Calculated properties

When the reaction Ga-O + NH3 → Ga-NH2 + H-O of one molecule with one Ga-O bond in amorphous Ga2O3 (at one 1.84 Å bond picked as typical, with the attacked Ga bonded to 4 O, and the leaving O to 3 Ga at angles of 114° and 114° to the bond, in the product) is calculated with r2SCAN+rVV10 (remark: a learned potential made the glass; other bonds change too; the attacked bond doesn't fully break), the r(Ga_attacked–O_leaving) is 1.97 Å, the d(Ga–N) between the attacked atom and the N from the molecule is 2.04 Å, the separation between the incoming molecule's N and the transferred H is 2.63 Å and the interatomic distance between the departing O and the migrating H is 0.97 Å.